DFT results

With HSE06, we obtain for the (100) surface of Tl2HSBr (P21/m) (12.0 Å film) an electron affinity of 2.49 eV.